compound, symmetry, system, method, remark, result
SrNiGe2, Cmmm, "(100) surface, 8.3 Å film", HSE06, -, DOS within ~0.2 eV of E_F 0.426 states/eV per atom
SrAu3Zn2, P6/mmm, "Sn dopant on a Zn site (Sn_Zn), 1-in-12 replacement", PBEsol, -, substitution energy E_sub 0.26 eV
Mg2Au3Bi, P4/mmm, "(101) surface, 15.8-Å-thick slab", r2SCAN, -, E_surf 0.88 J m⁻²
Ga2S2Te, I4_1md, "Co dopant on a Ga site (Co_Ga), 1-in-16 replacement", DD-RSH-CAM, -, calculated widest band gap in the vicinity of the Fermi level 2.441 eV; total spin magnetic moment of the cell 2 Bohr magnetons; maximum site-projected spin moment 2.744 Bohr magnetons
Ti4Ru5Si, P4/mmm, "neutral Ru vacancy defect (Vac_Ru) (site 1 of 3), simulation box of 40 atoms", r2SCAN, -, average displacement of first-nearest-neighbor atoms away from the defect site -0.050 angstrom; maximum change in position of a host atom 0.050 angstrom
VPt4, I4/m, "(110) surface, 4.3-Å-thick slab", PBEsol, -, workfunction 5.47 eV
Hf3Al2, -, "(100)-oriented film, thickness ~11 Å, In replacing the outermost Al atoms", HSE06, -, calculated E_g 0.00 eV
TaAu, -, "(101)-oriented film, ~8 Å thick ({221} of the parent cubic lattice), outermost Au replaced by Hg", v2-sregTM, -, workfunction 4.36 eV
ordered Hg0.5Mg0.5S0.75Te0.25, P4mm, -, LDA, -, calculated E_g 0.00 eV
Ti2IrCo2PtAl2, P-4m2, -, HSE06, -, enthalpy of formation -1.06 eV/atom
Cu2HgSiS2Se2, P1, -, PET-OMat-S (machine-learned potential), -, V/N 21.3 Å^3/atom
ordered In4.5Ga0.5Sn, P4/mmm, "neutral Sn vacancy defect (Vac_Sn), simulation box of 24 atoms", vdW-DF-cx, -, DOS within ~0.4 eV of E_F 0.485 states/eV per atom
KAuCdSe2, P-1, "Ca substituting for K, 1 in 6", mBEEF, doubtful: it includes the strain energy of another functional's geometry, substitution energy E_sub 0.34 eV
Zr3AlC2 MAX phase, -, "Hf dopant on a Zr site (Hf_Zr) (3-fold site), 1-in-24 replacement", r2SCAN, -, DOS within ~0.4 eV of E_F 0.266 states/eV per atom
PtAu4Ag4, I4/mmm, -, r2SCAN, -, enthalpy of formation -0.06 eV/atom
Fe4Co3PtNi2, P4mm, -, PBEsol, -, a 2.836 angstrom; cell length c 14.15 angstrom; calculated density 10.40 g/cm^3; mean nearest-neighbour distance 2.419 angstrom; closest atom–atom distance 2.362 angstrom